Formula; Space group; Case; Method; Result
Zn2SbI; I-42d; -; r2SCAN+rVV10; calculated band gap Eg 1.65 eV
In5Rh3SiTe; Fmm2; (111) slab; PBEsol; E_surf 1.03 J/m²
magnesium orthovanadate (Mg3V2O8); P4_332; ion: Li, by: interstitial, directions: 1; a learned potential (on structures that it relaxed and DFT didn't); lithium interstitial migration energy along the most favorable pathway (machine-learning potential) 2.02 eV
scandium zirconate (Sc4Zr3O12); R3; ion: Cu, by: interstitial, directions: 1; HSE06 (on a learned potential's structures, which DFT didn't relax again where its forces were small, with any size correction from that potential's own relaxations, and in HSE06's lattice); Em (Cu_i, lowest-barrier path, HSE06) 1.49 eV
Ru3Ba4O10; Cmce; -; r²SCAN; volume per atom 14.8 Å^3/atom
GaInO3; Pna2_1; (010) slab; r²SCAN; E_surf 1.37 J/m²
Be2V3Si; Cmcm; (041) slab; r²SCAN; E_surf 2.96 J/m²
Pt2Ir6B8IBr2; P-1; -; r²SCAN; E_form -0.24 eV/atom
LiZnGaSi3S3; C2/m; -; r2SCAN+rVV10; E_form -0.71 eV/atom
bismuth sesquioxide (Bi2O3); P-42_1c; ion: Cu, by: interstitial, directions: 1; a search for hops corrected in HSE06 (with a learned potential, which alone relaxed some or all structures); Em (Cu_i, lowest-barrier path, HSE06) 0.47 eV
FeNiPt2; P4/mmm; -; r²SCAN; magnetic moment per atom 1.29 Bohr magnetons per atom
bismuth monoselenide (BiSe); R-3m; (0001) slab; r2SCAN+D4; WF 5.69 eV